compound, space group, case, theory, remark, result
diamond cubic Si, Fd-3m, "vacancy of Si, charge +1, spin 1/2, about D2d symmetry, nucleus: Si with 3 Si at 2.34 to 2.40 Å, with the most spin, mean of 4 alike", r²SCAN on HSE06 geometries, the ground state is unsure; may not be the lowest state of this charge; not fully relaxed; not the lowest state that a search found, atomic spin population (Voronoi partitioning) 0.160 electrons
beta-Si3N4, P6_3/m, "interstitial Ta, charge +3, spin 1, about S6 symmetry, nucleus: Ta with 6 N at 2.34 Å, part of the defect and with the most spin", HSE06 hybrid DFT, -, atomic spin population (Voronoi partitioning) 1.554 electrons; s-orbital spin population in the atom's PAW sphere 0.171 electrons; d contribution to the site's PAW-sphere spin magnetisation 1.401 electrons; f-electron spin density integrated over the atomic PAW sphere 0.001 electrons
monoclinic HfO2, -, "complex formed by interstitial H and C replacing O, charge 0, spin 1/2, on the O site with 3 Hf at a mean 2.08 Å, about C1 symmetry, nucleus: O with 4 Hf at 2.16 to 2.28 Å, 2.88 Å from the atom with the most spin", r²SCAN on HSE06 geometries, this charge is never the stable one, atomic spin population (Voronoi partitioning) 0.024 electrons
4H-SiC, P6_3mc, "complex formed by a Si monovacancy and F replacing C, 4H polytype, charge +1, spin 1, on the hexagonal site of Si and the quasi-cubic site of C, about Cs symmetry, nucleus: F with 2 Si at 1.88 Å, part of the defect, 3.27 Å from the atom with the most spin", DD-PBE0 on HSE06 geometries, -, atomic spin population (Voronoi partitioning) 0.004 electrons
zinc-blende Si0.5Ge0.5, F-43m, "complex formed by interstitial H and P replacing Si, an ordered alloy, charge +1, spin 1/2, about C3v symmetry, nucleus: H with 1 P at 1.50 Å and 1 Ge at 1.85 Å, part of the defect, 1.85 Å from the atom with the most spin", PBEsol on HSE06 geometries, this charge is never the stable one, atomic spin population (Voronoi partitioning) 0.109 electrons
A-La2O3, -, "complex formed by an O monovacancy and an O monovacancy, charge +1, spin 1/2, on the O site with 6 La at a mean 2.73 Å and the O site with 4 La at a mean 2.39 Å, about Cs symmetry, nucleus: La with 6 O at 2.33 to 2.74 Å, 6.69 Å from the atom with the most spin", r²SCAN on HSE06 geometries, -, atomic spin population (Voronoi partitioning) 0.109 electrons
quartz (SiO2), P3_221, "complex formed by interstitial Cu and C replacing O, charge +1, spin 1, about C1 symmetry, nucleus: O with 2 Si at 1.65 to 1.66 Å and 1 Cu at 2.11 Å, 3.56 Å from the atom with the most spin", r²SCAN on HSE06 geometries, the ground state is unsure, atomic spin population (Voronoi partitioning) 0.019 electrons